DFT results

At the CCSD(T)//PBE0-D3(BJ) level, the gas-phase reaction GeH3(NMe2) → GeH4 + MeN=CH2 (remark: not checked against measurements) shows an activation enthalpy at 298 K (one step) of 329.1 kJ/mol.
According to ωB97M-V//ωB97X-D3(BJ), the silylation channel of the gas-phase SiH<sub>2</sub>I<sub>2</sub> + Si<sub>2</sub>H<sub>6</sub> reaction leading to SiH<sub>3</sub>SiHI<sub>2</sub> + SiH<sub>4</sub> (remark: not checked against measurements) has an activation enthalpy at 298 K (from separated reactants, singlet path) of 242.3 kJ/mol.
According to ωB97M(2)//PBE0-D3(BJ), the gas-phase reaction InH2(NEt2) → InH + HNEt2 (remark: not checked against measurements) has an activation enthalpy at 298 K (one step) of 196.3 kJ/mol.
At the ωB97M-V//ωB97X-D3(BJ) level, the homogeneous gas-phase protolytic reaction between Co(CH<sub>2</sub>CHCH<sub>2</sub>)(CO)<sub>3</sub> and HCl producing CoCl(CO)<sub>3</sub> and CH<sub>3</sub>CHCH<sub>2</sub> (remark: this method missed its lab check on activation energies; part of the path wasn't followed, so the barrier may be higher) shows an activation enthalpy at 298 K (from separated reactants, singlet path) of 70.8 kJ/mol.
At the PBE0-D3(BJ)//ωB97X-D3(BJ) level, the gas-phase reaction Ru(C2H5)Cp(CO) + SiH3OH → RuH(OSiH3)(C2H5)Cp(CO) (second reactant: a molecular model of a lone silanol, in its smallest model; surface modeled: silica) (remark: not checked against measurements) shows an activation enthalpy at 298 K (from separated reactants, singlet path) of 77.9 kJ/mol.
At the CCSD(T)//PBE0-D3(BJ) level, the gas-phase reaction Zr(NMe2)3(OMe) → ZrH(NMe2)3 + HCHO (remark: not checked against measurements; the saddle lies below the separated products) shows an activation enthalpy at 298 K (one step) of 235.6 kJ/mol.
At the RPBE//PBE0-D3(BJ) level, the gas-phase reaction Al(EtCp)(CH3)2 → AlH(CH3)2 + cyclo[C(CHCH3)CHCHCHCH] (remark: the same calculation in ωB97M-V missed its lab check on main-group barriers; a bond opens before this saddle, over an unknown barrier) shows an activation enthalpy at 298 K (one step) of 138.4 kJ/mol.
At the CCSD(T)//PBE0-D3(BJ) level, the gas-phase reaction InH2(NMe2) → InH3 + MeN=CH2 (remark: not checked against measurements) shows an activation enthalpy at 298 K (one step) of 143.7 kJ/mol.
According to PBE0-D3(BJ)//ωB97X-D3(BJ), the gas-phase reaction Ru(cyclo[CHCHCHCHN])(EtCp) + Si(OH)(OSiH3)3 → Ru(EtCp)(OH) + Si(OSiH3)3(cyclo[NCHCHCHCH]) (second reactant: a molecular model of a lone silanol; surface modeled: silica) (remark: not checked against measurements; the saddle lies below the separated products) has an activation enthalpy at 298 K (from separated reactants, singlet path) of 62.7 kJ/mol.
According to ωB97M-V//ωB97X-D3(BJ), the homogeneous gas-phase protolytic reaction between In(CH<sub>3</sub>)<sub>3</sub> and HCOOH producing In(HCOO)(CH<sub>3</sub>)<sub>2</sub> and CH<sub>4</sub> (remark: this method missed its lab check on activation energies) has an activation enthalpy at 298 K (from separated reactants, singlet path) of -28.0 kJ/mol.
According to PBE0-D3(BJ), the gas-phase reaction Si(OEt)4 + HF → SiF(OEt)3 + EtOH (remark: not checked against measurements; the barrier from the reactants' complex may be much higher) has an activation enthalpy at 298 K (one step, from separated reactants) of 48.9 kJ/mol and an activation entropy at 298 K and 1 bar (one step, from separated reactants) of -149 J/(mol K).
According to ωB97M-V//PBE0-D3(BJ), the gas-phase reaction SiMe3(OEt) → SiHMe3 + MeCHO (remark: not checked against measurements) has an activation enthalpy at 298 K (one step) of 298.0 kJ/mol, a Gibbs energy of activation at 298 K and 1 bar (one step) of 301 kJ/mol, a Gibbs energy of activation at 500 K and 1 bar (one step) of 301 kJ/mol and a Gibbs energy of activation at 700 K and 1 bar (one step) of 302 kJ/mol.
According to ωB97M-V//PBE0-D3(BJ), the gas-phase reaction Hf(OtBu)4 → Hf(OH)(OtBu)3 + Me2C=CH2 (remark: not checked against measurements) has an activation enthalpy at 298 K (one step) of 251.5 kJ/mol, a Gibbs energy of activation at 298 K and 1 bar (one step) of 258 kJ/mol, a Gibbs energy of activation at 500 K and 1 bar (one step) of 261 kJ/mol and a Gibbs energy of activation at 700 K and 1 bar (one step) of 265 kJ/mol.
At the r²SCAN-D4//PBE0-D3(BJ) level, the gas-phase reaction SiMe3(NC4H8) + NH3 → SiMe2(NH2)(NC4H8) + CH4 (NC4H8: pyrrolidino) (remark: not checked against measurements; the barrier from the reactants' complex may be much higher) shows an activation enthalpy at 298 K (one step, from separated reactants) of 194.6 kJ/mol.
According to RPBE//PBE0-D3(BJ), the gas-phase reaction cyclo[C(CH3)(SiI3)CHCHCHCH] → cyclo[C(CH2)CHCHCHCH] + SiHI3 (remark: the same calculation in ωB97M-V missed its lab check on main-group barriers) has an activation enthalpy at 298 K (one step) of 274.9 kJ/mol.
According to CCSD(T)//PBE0-D3(BJ), the gas-phase reaction MoO2(NMe2)2 → MoO2H(NMe2) + MeN=CH2 (remark: not checked against measurements) has an activation enthalpy at 298 K (one step) of 192.5 kJ/mol.
According to CCSD(T)//PBE0-D3(BJ), the gas-phase reaction AlH2(iPr-amd) → AlH(CH3CH(CH3)NC(CH2)NCH(CH3)CH3) + H2 (iPr-amd: N,N'-diisopropylacetamidinate) (remark: the same calculation in ωB97M-V missed its lab check on main-group barriers) has an activation enthalpy at 298 K (one step) of 214.8 kJ/mol.
According to ωB97M(2)//PBE0-D3(BJ), the gas-phase reaction P(OEt)3 → P(OH)(OEt)2 + C2H4 (remark: not checked against measurements) has an activation enthalpy at 298 K (one step) of 250.5 kJ/mol.
According to ωB97M-V//ωB97X-D3(BJ), the gas-phase reaction Hf(N(CH3)2)3Cp + Si(OH)(NH2)3 → Hf(OSi(NH2)3)(N(CH3)2)3 + CpH (second reactant: a molecular model of a silanol on nitride; surface modeled: silicon nitride) (remark: not checked against measurements; another of the model's groups binds in the highest saddle, which may lie too low) has an activation enthalpy at 298 K (from separated reactants, singlet path) of 18.4 kJ/mol.
According to r²SCAN-D4//PBE0-D3(BJ), the gas-phase reaction AlH2Cl → AlH + HCl (remark: not checked against measurements; the saddle lies below the separated products) has an activation enthalpy at 298 K (one step) of 282.6 kJ/mol.
According to PBE0-D3(BJ), the gas-phase reaction W(NEt2)6 + NH3 → W(NH2)(NEt2)5 + HNEt2 (remark: not checked against measurements; the barrier from the reactants' complex may be much higher) has an activation enthalpy at 298 K (one step, from separated reactants) of 282.7 kJ/mol and an activation entropy at 298 K and 1 bar (one step, from separated reactants) of -178 J/(mol K).
According to r²SCAN+rVV10//PBE0-D3(BJ), the gas-phase reaction Rh(EtCp)(cod) → RhH(cod) + cyclo[C(CHCH3)CHCHCHCH] (cod: 1,5-cyclooctadiene) (remark: the same calculation in ωB97M-V missed its lab check on main-group barriers; the saddle lies below the separated products) has an activation enthalpy at 298 K (one step) of 304.9 kJ/mol.
At the ωB97M-V//ωB97X-D3(BJ) level, the gas-phase oxidative addition of HCl to Ir(CH<sub>2</sub>CHCH<sub>2</sub>)(CO)<sub>2</sub> to form IrH(CH<sub>2</sub>CHCH<sub>2</sub>)Cl(CO)<sub>2</sub> (remark: this method missed its lab check on activation energies) shows an activation enthalpy at 298 K (from separated reactants, singlet path) of 36.7 kJ/mol.
According to ωB97M(2)//PBE0-D3(BJ), the gas-phase reaction SnEt4 + NH3 → SnEt3(NH2) + C2H6 (remark: not checked against measurements; the barrier from the reactants' complex may be much higher) has an activation enthalpy at 298 K (one step, from separated reactants) of 175.2 kJ/mol.
At the ωB97M-V//ωB97X-D3(BJ) level, the gas-phase reaction HfI4 + Si(OH)(NH2)3 → Hf(OSi(NH2)3)I3 + HI (second reactant: a molecular model of a silanol on nitride; surface modeled: silicon nitride) (remark: not checked against measurements; another of the model's groups binds in the highest saddle, which may lie too low) shows an activation enthalpy at 298 K (from separated reactants, singlet path) of -53.0 kJ/mol.
At the CCSD(T)//PBE0-D3(BJ) level, the gas-phase reaction WHCl3 → WCl2 + HCl (remark: not checked against measurements; the products need a change of spin) shows an activation enthalpy at 298 K (one step) of 299.5 kJ/mol.
According to PBE0-D3(BJ)//ωB97X-D3(BJ), the gas-phase reaction Hf(CH3O)(MeCp)2(CH3) + SiH3NHSiH3 → Hf(N(SiH3)2)(CH3O)(MeCp)2 + CH4 (second reactant: a molecular model of an imide bridge; surface modeled: silicon nitride) (remark: not checked against measurements) has an activation enthalpy at 298 K (from separated reactants, singlet path) of 74.7 kJ/mol.
At the ωB97M-V//PBE0-D3(BJ) level, the gas-phase reaction Zr(nBu)(NMe2)3 → ZrH(NMe2)3 + C4H8 (C4H8: 1-butene) (remark: not checked against measurements) shows an activation enthalpy at 298 K (one step) of 125.1 kJ/mol, a Gibbs energy of activation at 298 K and 1 bar (one step) of 129 kJ/mol, a Gibbs energy of activation at 500 K and 1 bar (one step) of 131 kJ/mol and a Gibbs energy of activation at 700 K and 1 bar (one step) of 133 kJ/mol.
According to ωB97M(2)//PBE0-D3(BJ), the gas-phase reaction Ir(MeCp)(C2H4)2 + NH3 → Ir(NH2)(C2H4)2 + MeCpH (remark: not checked against measurements; the saddle lies below the separated products; the barrier from the reactants' complex may be much higher) has an activation enthalpy at 298 K (one step, from separated reactants) of 166.5 kJ/mol.
At the CCSD(T)//PBE0-D3(BJ) level, the gas-phase reaction ZnMe(nBu) → ZnHMe + C4H8 (C4H8: 1-butene) (remark: not checked against measurements) shows an activation enthalpy at 298 K (one step) of 177.6 kJ/mol.
According to PBE0-D3(BJ), the gas-phase reaction RhCp(C2H4)2 + H2 → RhH(C2H4)2 + CpH (remark: not checked against measurements; the saddle lies below the separated products; oxidative addition wasn't searched) has an activation enthalpy at 298 K (one step, from separated reactants) of 152.3 kJ/mol and an activation entropy at 298 K and 1 bar (one step, from separated reactants) of -120 J/(mol K).
At the r²SCAN-D4//ωB97X-D3(BJ) level, the gas-phase reaction Ti(N(CH3)2)4 + C6H5OH → Ti(OC6H5)(N(CH3)2)3 + HN(CH3)2 (second reactant: a molecular model of a phenolic hydroxyl; surface modeled: an oxidised carbon mask, or a resist) (remark: not checked against measurements) shows an activation enthalpy at 298 K (from separated reactants, singlet path) of -29.8 kJ/mol.